Calculated properties

CuInP2S6-type monolayer of CuBiP2S6 at the transition state of uniform reversal with its dipole opposite to the polar form's, polar state with its dipole up, applied field given as D/ε0, vertical, positive upward, ions clamped by PBEsol (remark: not checked against measurements) => energy relative to its polar form at 2 V/nm 176.11 meV per 10-atom cell